Computed values

AlN₄Sc₂Y [Cmmm], under biaxial strain of +3.6% in the (010) plane, other dimensions fixed; rSCAN; strain energy E_s: 39.20 meV per atom; mean in-plane stress (negative in compression): 13.90 GPa
NaLuO2 [I41/amd], on the lattice of NaYO2; r²SCAN; mean nearest-neighbor separation: 2.268 Å; average nearest-neighbor distance at the 6-coordinate Lu site: 2.296 Å
SnGe2 [P-3m1]; r²SCAN; density of states N(E) averaged over approximately E_F ± 0.2 eV: 0.036 states/eV per atom
AgCdCuGeS₃Se [P1]; PBEsol; Voigt–Reuss–Hill shear modulus: 21.88 GPa; Young's modulus (Voigt–Reuss–Hill average): 59.38 GPa; highest zone-center phonon frequency of the computed cell: 356.6 cm^-1; mixing enthalpy with respect to I4̄ AgCuCdGeSe₄ and I4̄ AgCuCdGeS₄: 2.316 meV per atom; Hill-averaged Poisson ratio: 0.357; v_L (polycrystal): 4.378 km/s
Mo₄W₅ [I4/mmm], at a pressure of 5 GPa; EAM (force field) (remark: without LO-TO splitting); top zone-centre optical mode: 259 cm^-1
Sb3AlSe2S2Te2 [Cm]; M05-2X; theoretical band gap: 3.06 eV
CoCrNi₂ [P4/mmm]; r²SCAN (remark: without LO-TO splitting); top zone-centre optical mode: 307 cm^-1
LiHg2BSe4 [I-4], +3% biaxial strain in the (001) plane, other dimensions held; HSE06; theoretical band gap: 1.30 eV
KTaF₆ (potassium hexafluorotantalate) [R3̄]; PBEsol; theoretical minimum direct energy gap: 6.636 eV
As₄HgIn₄Te [R3m]; r²SCAN; formation energy: -0.34 eV/atom
Mg₆OS₃Se₂ [P1]; r²SCAN; reciprocal of the direction-averaged inverse hole effective mass: 1.065 m_e; highest zone-center phonon frequency of the computed cell: 436.1 cm^-1; mixing enthalpy with respect to Cc Mg₃S₂Se and Cc Mg₃O₂Se: 31.62 meV per atom
Cl₂Cs₂I₄Te [I4/mmm]; PET-MAD-S 1.6 (machine-learned potential); formation energy: -1.25 eV/atom